Calculated properties

r2SCAN+SOC predicts that substitutional Sn on the Pd site ($\mathrm{Sn_{Pd}}$) in palladium telluride Pd$_{3}$Te$_{8}$ [R$\bar{3}$, no. 148] (1-in-9 replacement) (remark: doubtful: it includes the strain energy of another functional's geometry) has a ΔE$_{sub}$ of 1.05 eV.
PET-MAD-S 1.6 (machine-learned potential) predicts that substitutional W on the Ti site ($\mathrm{W_{Ti}}$) (site 2 of 2) in titanium tin carbide Ti$_{3}$SnC [C2/m, no. 12] (1-in-18 replacement) (remark: doubtful) has a ΔE$_{sub}$ of 1.60 eV.
DFT-r2SCAN predicts that Mn substituting for Nb in NbS [P-3m1] (1 in 18) (remark: doubtful: it includes the strain energy of another functional's geometry) has a ΔE$_{sub}$ of 0.35 eV.
DFT-PBEsol gives substitutional Si on the Ge site ($\mathrm{Si_{Ge}}$) (4-fold site) in calcium copper platinum germanide Ca$_{2}$Cu$_{4}$PtGe$_{3}$ [C222, no. 21] (1-in-9 replacement) a ΔE$_{sub}$ of -0.09 eV.